Computed values

TASK run on platinum disulfide (R-3m), two-dimensional structure, 2-layer (remark: doubtful) finished: electron effective mass m* = 0.57 mₑ
r2SCAN meta-GGA run on Ag4SiGeS6 (Cm) finished: electron effective mass m* = 0.23 mₑ
SG4 run on ZnSnGeO5 (C2/c) finished: electron effective mass m* = 0.26 mₑ
DFT (PBEsol) run on Ge2N2S (Cmc2_1) finished: electron effective mass m* = 0.32 mₑ